Simulation summary

BiClO2Zn [P2_1/m] / r2SCAN+rVV10 / cell volume per atom 17.7 A^3/atom
hcp Cd, (10-13) surface / r2SCAN+rVV10 / E_vac − E_F 4.10 eV; vs experiment: Cd (hcp (A3), P63/mmc): work function = 3.92 eV (thermionic)
PbZrMo2S6 [P63/mcm] / r2SCAN, with faces that a learned potential relaxed and DFT didn't / formation energy of a 5 nm nanoparticle from MLIP-relaxed slabs (no DFT relaxation) -0.951 eV/atom
GeInLiO4 [P4_122] / r2SCAN+rVV10 / E_f -1.99 eV/atom